reaction Si3H8* + I* → SiH3SiH2SiH2* + HI* on Si-terminated ZrSi2(021) (axes c < a < b)
functional: rev-vdW-DF2
remark: the barrier may be too low, as DFT didn't follow the whole path
length of the breaking Si-H bond in the transition state: 2.45 Å
H-I separation at the saddle point for the nascent bond: 1.79 Å
ν_imag of the transition state (magnitude, slab frozen): 145 1/cm
q_Bader(ads) at the TS: -0.39 e
ΔZPE‡ (forward): -0.11 eV

the reaction SiH3Cl* → SiH2Cl* + H* on Cu(111)
functional: rev-vdW-DF2
length of the breaking Si-H bond in the transition state: 1.93 Å
ν_imag of the transition state (magnitude, slab frozen): 473 1/cm
q_Bader(ads) at the TS: -0.16 e
ΔZPE‡ (forward): -0.05 eV

the reaction SiH2Cl2* → SiHCl2* + H* on Si-terminated C54-TiSi2(111) precovered with 3.7 N(CH3)2 per nm², 1.36 nm² cell
functional: rev-vdW-DF2
remark: the layer rearranges into a higher form than its reference, and a lower one may exist
length of the breaking Si-H bond in the transition state: 1.88 Å
ν_imag of the transition state (magnitude, slab frozen): 172 1/cm
q_Bader(ads) at the TS: -0.71 e
ΔZPE‡ (forward): -0.09 eV

dissociation of adsorbed SiH2Cl into adsorbed SiHCl and H on the Co/Si-terminated CoSi(100) surface
functional: rev-vdW-DF2
length of the breaking Si-H bond in the transition state: 2.37 Å
ν_imag of the transition state (magnitude, slab frozen): 285 1/cm
q_Bader(ads) at the TS: -0.02 e
ΔZPE‡ (forward): -0.06 eV

reaction Si2H6* + F* → SiH3SiH2* + HF* on Si-terminated tetragonal WSi2(112)
functional: rev-vdW-DF2
length of the breaking Si-H bond in the transition state: 1.84 Å
H-F separation at the saddle point for the nascent bond: 1.26 Å
ν_imag of the transition state (magnitude, slab frozen): 1063 1/cm
q_Bader(ads) at the TS: -0.51 e
ΔZPE‡ (forward): -0.10 eV

the reaction SiH* → H* + Si* on Mo(321)
functional: rev-vdW-DF2
length of the breaking Si-H bond in the transition state: 1.81 Å
ν_imag of the transition state (magnitude, slab frozen): 309 1/cm
q_Bader(ads) at the TS: -0.54 e
ΔZPE‡ (forward): -0.03 eV

surface decomposition of SiH3N(CH3)2* to SiH2N(CH3)2* + H* on the Si termination of NbSi2(10-12)
functional: rev-vdW-DF2
remark: it probably has a faster way to split
length of the breaking Si-H bond in the transition state: 2.06 Å
ν_imag of the transition state (magnitude, slab frozen): 551 1/cm
q_Bader(ads) at the TS: -0.79 e
ΔZPE‡ (forward): -0.06 eV

surface reaction SiH3Cl_ads → SiH2Cl_ads + H_ads on tetragonal MoSi2(110) terminated by both Mo and Si atoms
functional: rev-vdW-DF2
remark: it probably has a faster way to split
length of the breaking Si-H bond in the transition state: 2.37 Å
ν_imag of the transition state (magnitude, slab frozen): 115 1/cm
q_Bader(ads) at the TS: -0.57 e
ΔZPE‡ (forward): -0.08 eV

reaction SiHN(C(CH3)(NCH3))(CH3)* → SiN(C(CH3)(NCH3))(CH3)* + H* on Sc/Si-terminated ScSi(010) (axes c < a < b)
functional: rev-vdW-DF2
remark: the program warned about an electronic state
length of the breaking Si-H bond in the transition state: 2.40 Å
ν_imag of the transition state (magnitude, slab frozen): 503 1/cm
q_Bader(ads) at the TS: -1.28 e
ΔZPE‡ (forward): -0.09 eV

dissociation of H from adsorbed SiH3OC(CH3)(CHC(CH3)(O)), leaving SiH2OC(CH3)(CHC(CH3)(O))* with H* also adsorbed, on the Si-terminated (111) facet of CoSi2
functional: rev-vdW-DF2
remark: the saddle is mainly another motion than the bond's breaking
length of the breaking Si-H bond in the transition state: 1.53 Å
ν_imag of the transition state (magnitude, slab frozen): 162 1/cm
q_Bader(ads) at the TS: -1.27 e
ΔZPE‡ (forward): -0.02 eV

surface decomposition of SiH2Cl2* to SiHCl2* + H* on the Si termination of NiSi2(111)
functional: rev-vdW-DF2
length of the breaking Si-H bond in the transition state: 1.65 Å
ν_imag of the transition state (magnitude, slab frozen): 188 1/cm
q_Bader(ads) at the TS: -0.29 e
ΔZPE‡ (forward): -0.09 eV

the reaction SiHCl* → SiCl* + H* on Ru/Si-terminated CsCl-type RuSi(110)
functional: rev-vdW-DF2
length of the breaking Si-H bond in the transition state: 3.38 Å
ν_imag of the transition state (magnitude, slab frozen): 464 1/cm
q_Bader(ads) at the TS: 0.30 e
ΔZPE‡ (forward): -0.09 eV

Si2H6(a) + F(a) → SiH3SiH2(a) + HF(a) on TaSi2(10-12) (Si-terminated)
functional: rev-vdW-DF2
remark: a lower path, on which other bonds change too, may exist; a much lower path may exist
length of the breaking Si-H bond in the transition state: 1.82 Å
H-F separation at the saddle point for the nascent bond: 1.27 Å
ν_imag of the transition state (magnitude, slab frozen): 935 1/cm
q_Bader(ads) at the TS: -0.44 e
ΔZPE‡ (forward): -0.08 eV

surface reaction SiH_ad → H_ad + Si_ad on Ru(0001) in the presence of 11.8 preadsorbed O per nm², lateral cell area: 1.02 nm²
functional: rev-vdW-DF2
remark: the barrier may be too high, as the path starts above the reactants' lowest state
length of the breaking Si-H bond in the transition state: 2.46 Å
ν_imag of the transition state (magnitude, slab frozen): 497 1/cm
q_Bader(ads) at the TS: 0.46 e
ΔZPE‡ (forward): -0.07 eV